First-principles data

amorphous SiO2 with 4.1 OH/nm², reaction O-[C3H9Si]* + MoOF4 → O-MoOF3* + [C3H9Si]F at a full inhibitor layer of (dimethylamino)trimethylsilane (bound by SiMe3(NMe2) + H* → SiC3H9* + C2H7N; 2.8 per nm²), 1.45 nm² supercell, gas pressure 10 Pa
functional: transition-state theory on rev-vdW-DF2//r2SCAN+rVV10
remark: not checked against measurements; an unconfirmed saddle; one patch of a glass that a learned potential made; the separated products may be too high; the slab has a lower form; with estimated vibrations
log10 of the net rate per site in s⁻¹ at 250 °C, ignoring competing reactions: -9.7
log10 of the net rate per site in s⁻¹ at 400 °C, ignoring competing reactions: -7.7
log10 of the net rate per site in s⁻¹ at 550 °C, ignoring competing reactions: -6.4